Simulation summary

CaRh6As4 (#187) / HSEsol / average DOS within approximately ±0.4 eV of the Fermi level: 0.355 states/eV per atom
A15 Mo3Pt, Ni_Mo, 1 of 24 replaced / GGA-PBEsol / average DOS within approximately ±0.4 eV of the Fermi level: 0.945 states/eV per atom
Ta5W6Mo (#71) / rev-vdW-DF2 / average DOS within approximately ±0.4 eV of the Fermi level: 0.605 states/eV per atom
Hf3Ti2VN6 (#156) / r2SCAN+rVV10 / average DOS within approximately ±0.4 eV of the Fermi level: 0.448 states/eV per atom
Sc2RhGa3 (#194), Cd_Ga, 1 of 18 replaced / r2SCAN meta-GGA (remark: doubtful: the average over energy may be far from the value at the Fermi level itself, and can even change the other way) / average DOS within approximately ±0.4 eV of the Fermi level: 0.498 states/eV per atom
V5Se4 (#87), Pt_V (12-fold site), 1 of 15 replaced / GGA-PBEsol / average DOS within approximately ±0.4 eV of the Fermi level: 0.772 states/eV per atom
TaS2 (#166), In_Ta, 1 of 8 replaced / rVV10 / average DOS within approximately ±0.4 eV of the Fermi level: 0.443 states/eV per atom
Ca4Cu (#114), Zn_Cu, doped with 12.5% zinc / r2SCAN meta-GGA / average DOS within approximately ±0.4 eV of the Fermi level: 0.911 states/eV per atom
Co4Al13 (#58), Ga_Al (site 8 of 15), 1 of 78 replaced / DFT-LDA / average DOS within approximately ±0.4 eV of the Fermi level: 0.317 states/eV per atom
Sr2Pt3InGe4 (#115), v_Sr (q = 0), 30 atoms per supercell / HSE06 hybrid DFT / average DOS within approximately ±0.4 eV of the Fermi level: 0.360 states/eV per atom
MgSc2Al9 (#123) / r2SCAN meta-GGA / average DOS within approximately ±0.4 eV of the Fermi level: 0.350 states/eV per atom
TaV2W3 (#123), Va_V (q = 0), 24 atoms per supercell / GGA-PBEsol / average DOS within approximately ±0.4 eV of the Fermi level: 0.849 states/eV per atom
EuFe4Al8 (#139) / mBEEF / average DOS within approximately ±0.4 eV of the Fermi level: 0.752 states/eV per atom / spin polarisation near the Fermi level: 13.70 % / largest single-site spin moment (m_max): 6.560 Bohr magnetons
Zr3Ni4Ge2Si2 (#71) / GGA-PBEsol / average DOS within approximately ±0.4 eV of the Fermi level: 0.408 states/eV per atom / arithmetic mean of the Voigt and Reuss shear moduli: 109.6 GPa / VRH-averaged elastic modulus E: 272.5 GPa / Poisson's ratio (Voigt–Reuss–Hill average): 0.243 / polycrystalline longitudinal sound velocity: 6.562 km s⁻¹ / polycrystalline transverse sound velocity: 3.822 km s⁻¹
YSc4 (#12) / r2SCAN meta-GGA / average DOS within approximately ±0.4 eV of the Fermi level: 1.765 states/eV per atom
EuZnCuGa2 (I212121) / r2SCAN meta-GGA / average DOS within approximately ±0.4 eV of the Fermi level: 1.436 states/eV per atom / spin polarisation near the Fermi level: 71.69 % / largest single-site spin moment (m_max): 6.799 Bohr magnetons
Ba4Ge2O (#11) / r2SCAN meta-GGA / average DOS within approximately ±0.4 eV of the Fermi level: 0.289 states/eV per atom
ZrTaAlC (#186), O_C, doped with 12.5% oxygen / HSE12s / average DOS within approximately ±0.4 eV of the Fermi level: 0.276 states/eV per atom
HfTaSnS6 (#156), v_S (q = 0) (site 5 of 6), 36 atoms per supercell / r2SCAN+D3(BJ) / average DOS within approximately ±0.4 eV of the Fermi level: 0.184 states/eV per atom
Ti4CoSn (#124) / DFT-LDA / average DOS within approximately ±0.4 eV of the Fermi level: 1.377 states/eV per atom
TiTaAl4 (#119), N_i (q = 0), 24 atoms per supercell / r2SCAN+D3(BJ) / average DOS within approximately ±0.4 eV of the Fermi level: 0.469 states/eV per atom
Mg2MoPd9 (#123), In_Mg, 1 of 8 replaced / HSE06 hybrid DFT / average DOS within approximately ±0.4 eV of the Fermi level: 0.424 states/eV per atom
BaMoSbO6 (P312), neutral O interstitial, 27-atom cell / HSE12 / average DOS within approximately ±0.4 eV of the Fermi level: 0.090 states/eV per atom
rhombohedral perovskite LaCuO3, Ag_Cu, 1 of 8 replaced / HISS / average DOS within approximately ±0.4 eV of the Fermi level: 0.163 states/eV per atom
Pt2Cu3Al4 (#10) / r2SCAN meta-GGA / average DOS within approximately ±0.4 eV of the Fermi level: 0.325 states/eV per atom
AgAl7 (#225) / MS-B86bl / average DOS within approximately ±0.4 eV of the Fermi level: 0.345 states/eV per atom
Nb4O5 (#137), As_O (site 2 of 2), 1 of 20 replaced / HSE06 hybrid DFT / average DOS within approximately ±0.4 eV of the Fermi level: 0.172 states/eV per atom
NbNiCuAl (F-43m), neutral Al-on-Nb antisite, 32-atom cell / r2SCAN-L / average DOS within approximately ±0.4 eV of the Fermi level: 0.462 states/eV per atom
4H-BaRuO3 / r2SCAN meta-GGA / average DOS within approximately ±0.4 eV of the Fermi level: 0.593 states/eV per atom
Ba2Ti2O5 (#123), Ba_Ti (q = 0), 36 atoms per supercell / SCAN+rVV10 / average DOS within approximately ±0.4 eV of the Fermi level: 0.320 states/eV per atom
Pt5Cu7 (#156), Li_Cu (site 6 of 7), doped with 4.76% lithium / r2SCAN+SOC / average DOS within approximately ±0.4 eV of the Fermi level: 0.472 states/eV per atom
Pd8CdGa3 (#1) / r2SCAN meta-GGA / average DOS within approximately ±0.4 eV of the Fermi level: 0.295 states/eV per atom / mixing enthalpy with respect to C2/m Pd2Cd and C2/m Pd2Ga: -0.343 meV atom⁻¹